Calculations on the Mössbauer signal from 99Ru nuclei in Ba2RuPtGa6 (R-3m) with r2SCAN meta-GGA yield a Ru isomer shift relative to Ru metal of -0.35 mm/s, a ruthenium nuclear quadrupole coupling e²Qq of -0.08 mm/s, an EFG Vzz (Ru) of -1.08 ×10²¹ V/m² and an asymmetry parameter of the electric field gradient at Ru of 0.00. With r2SCAN meta-GGA, we obtain for VFe5Si4 (P4/mmm) a number of electrons in occupied 3d states per V atom of 3.9, a V 3d-band center vs. EF (occupied states) of -2.46 eV, a number of electrons in occupied 3d states per Fe atom of 7.2, a Fe 3d-band center vs. EF (occupied states) of -2.37 eV, a number of electrons in occupied 3p states per Si atom of 2.8 and a Si 3p-band center vs. EF (occupied states) of -5.78 eV.